Relaxed structures from a DFT study of the reaction Ni(dmap)2* → Ni(CH3N(CH3)CH2C(CH3)O)(dmap)* + H* on Ni/Si-terminated NiSi(111) precovered with 5.2 Cl per nm²

They can include metastable forms and reference structures, such as a clean host or a free molecule. Learned potentials proposed many of the starting structures, and made any amorphous part.

A slab (Cl8Ni56Si64), relaxed in rev-vdW-DF2 with the first 68 atoms held:
128
Lattice="12.7812 0 0 -2.3901 12.0786 0 0 0 27.5" pbc="T T F"
Si 12.391 1.375 6
Si 5.402 4.395 6
Si 11.195 7.415 6
Si 4.207 10.434 6
Ni 7.761 0.351 6.214
Ni 0.773 3.371 6.214
Ni 6.566 6.391 6.214
Ni -0.422 9.41 6.214
Si 2.795 2.331 6.349
Si 8.588 5.351 6.349
Si 1.6 8.37 6.349
Si 7.393 11.39 6.349
Si 8.068 2.721 6.425
Si 1.08 5.741 6.425
Si 6.873 8.76 6.425
Si -0.115 11.78 6.425
Ni 10.09 1.681 6.56
Ni 3.102 4.701 6.56
Ni 8.895 7.721 6.56
Ni 1.907 10.74 6.56
Si 5.46 0.657 6.774
Si 11.253 3.677 6.774
Si 4.265 6.697 6.774
Si 10.058 9.716 6.774
Ni 4.741 2.824 7.511
Ni 10.534 5.844 7.511
Ni 3.546 8.863 7.511
Ni 9.339 11.883 7.511
Ni 1.213 1.257 7.78
Ni 7.007 4.277 7.78
Ni 0.018 7.296 7.78
Ni 5.811 10.316 7.78
Si 7.483 0.404 8.517
Si 0.494 3.424 8.517
Si 6.288 6.443 8.517
Si -0.701 9.463 8.517
Ni 8.646 2.4 8.731
Ni 1.658 5.42 8.731
Ni 7.451 8.439 8.731
Ni 0.463 11.459 8.731
Si 10.668 1.36 8.866
Si 3.16 1.75 8.942
Si 3.68 4.379 8.866
Si 8.953 4.77 8.942
Si 9.473 7.399 8.866
Si 1.965 7.789 8.942
Si 2.485 10.419 8.866
Si 7.758 10.809 8.942
Ni 5.182 0.71 9.077
Ni 10.975 3.73 9.077
Ni 3.987 6.749 9.077
Ni 9.78 9.769 9.077
Si 6.345 2.706 9.291
Si -0.643 5.725 9.291
Si 5.15 8.745 9.291
Si -1.838 11.765 9.291
Ni -0.167 1.853 10.028
Ni 5.627 4.873 10.028
Ni -1.362 7.892 10.028
Ni 4.432 10.912 10.028
Ni 9.087 0.286 10.296
Ni 2.099 3.305 10.296
Ni 7.892 6.325 10.296
Ni 0.903 9.345 10.296
Si 8.368 2.453 11.033
Si 1.38 5.472 11.033
Si 7.173 8.492 11.033
Si 0.185 11.512 11.033
Ni 9.539 4.458 11.188
Ni 8.334 10.5 11.204
Ni 3.745 1.463 11.27
Ni 2.544 7.482 11.267
Si 5.775 0.404 11.405
Si 11.018 0.8 11.443
Si 11.544 3.397 11.429
Si 4.047 3.83 11.399
Si 4.576 6.436 11.418
Si 10.341 9.424 11.411
Si 2.846 9.855 11.405
Ni -0.934 5.746 11.541
Si 9.834 6.819 11.476
Ni 6.094 2.763 11.59
Ni 4.896 8.792 11.582
Ni -2.131 11.799 11.561
Si 1.443 1.715 11.758
Si 7.254 4.758 11.77
Si 0.234 7.765 11.801
Si 6.036 10.799 11.767
Ni -0.5 9.96 12.537
Ni 0.629 3.912 12.734
Ni 7.612 0.927 12.771
Ni 2.966 5.346 12.845
Ni 6.423 6.962 12.781
Ni 8.736 8.386 12.844
Ni 1.778 11.392 12.83
Ni 9.942 2.354 12.854
Si 9.307 4.469 13.539
Ni 11.518 0.447 13.632
Si 3.401 1.334 13.639
Ni 4.479 3.424 13.571
Si 2.219 7.379 13.649
Ni 3.296 9.47 13.579
Si 8.046 10.47 13.555
Ni 10.394 6.55 13.684
Ni 1.059 1.562 13.925
Ni 6.877 4.642 13.919
Si -0.333 5.614 13.854
Ni 5.65 10.684 13.918
Si 6.338 2.329 14.009
Ni -0.113 7.807 14.02
Si 5.163 8.377 14.01
Si 10.674 8.915 14.023
Si -1.758 11.388 13.952
Si 11.833 2.709 14.121
Si 4.822 5.715 14.168
Si 1.142 9.65 14.217
Si 3.609 11.773 14.171
Si 9.334 0.571 14.282
Si 2.324 3.556 14.256
Si 8.168 6.607 14.279
Cl 7.065 3.282 15.86
Cl 5.845 9.309 15.88
Cl 11.506 3.379 16.097
Cl 4.604 6.03 16.245
Cl 2.107 3.739 16.311
Cl 8.195 6.855 16.344
Cl 3.246 11.967 16.25
Cl 9.255 0.727 16.351
